| Formula | System | Functional | Remark | Computed mean P p-like gap-state energy above the VB edge [eV] | Computed onset of the P p impurity band in the band gap, measured from the valence band top [eV] | Computed maximum energy of the P p level in the gap above the VBM [eV] | P p gap-state occupancy [%] | P p gap level, fraction on P [%] |
|---|---|---|---|---|---|---|---|---|
| GaN:P (P63mc, [P] = 2.7×10²¹ cm⁻³, 6.25% of N sites) | neutral dopants on a regular lattice, r2SCAN cell of the dopant-free crystal, SOC off | DFT (r2SCAN) | not checked against measurements; the valence band edge is ill-defined | 0.29 | -0.42 | 0.81 | 100 | 28 |